rhombohedral Al2TiV3O8 (space group R-3m, #166) by r²SCAN => theoretical density 4.49 g/cm³, energy above the convex hull of competing phases 7 meV per atom, atomisation energy per atom 6.37 eV atom⁻¹, electronic density of states at the Fermi level N(EF) 0.22 per eV per atom
monoclinic LiSrAlN2 (space group P21/c, #14) by r²SCAN => net spin moment 0.00 μB/atom
trigonal ordered Sr0.5Ca0.5Ir2 (space group P-3m1, #164) by r²SCAN => net spin moment 0.00 μB/atom
Mg13Ti3O14 (space group Pm-3m) by a fit to the RPA's screening (on r2SCAN's bands) => inverse range of the dielectric screening 1.35 Å⁻¹